[PBEsol] Mn2SiTeO7 (Cm, no. 8), -2.4% (001) biaxial strain: net magnetization = 0.73 Bohr magnetons per atom
[r2SCAN] Mo2ReS5Se (P3m1): net magnetization = 0.09 Bohr magnetons per atom
[r2SCAN] Mg2Cr3O8 (P63mc): net magnetization = 0.46 Bohr magnetons per atom
[LDA] Mg2MnSe3 (C2/m, no. 12), +1% (100) biaxial strain: net magnetization = 0.00 Bohr magnetons per atom
[r2SCAN] Li2MnOF4 (Cmc21): net magnetization = 0.38 Bohr magnetons per atom
[PBEsol] MnFe2Ni3 (P4/mmm, no. 123), +1% (001) biaxial strain: net magnetization = 1.32 Bohr magnetons per atom
[r2SCAN] K2Mn4O9 (P42/m): net magnetization = 0.80 Bohr magnetons per atom
[PBE] MnS (P63/mmc), at 7.5 GPa: net magnetization = 0.00 Bohr magnetons per atom
[r2SCAN] KNiPO4 (Pna21): net magnetization = 0.00 Bohr magnetons per atom
[PBE] CoAu2Ag (Pmm2), +0.5% biaxial strain in the (001) plane: net magnetization = 0.44 Bohr magnetons per atom
[PBEsol] Co4BC (I422), spins ferromagnetic: net magnetization = 0.62 Bohr magnetons per atom
[optB86b-vdW] spinel V3O4 (remark: not the ground state): net magnetization = 0.28 Bohr magnetons per atom
[PBE] TiFe3Co2 (Cmmm, no. 65), -2% (010) biaxial strain (remark: doubtful): net magnetization = 1.50 Bohr magnetons per atom
[PBEsol] CdCeRu2O6 (R32, no. 155), 2 GPa: net magnetization = 0.19 Bohr magnetons per atom
[LAK] GeVCSn (P3m1), on the lattice of GeSiCSn: net magnetization = 0.25 Bohr magnetons per atom
[PBEsol] HoIr2Sn2 (I4/mmm, no. 139), at the lattice parameters of HoFe2Sn2: net magnetization = 0.71 Bohr magnetons per atom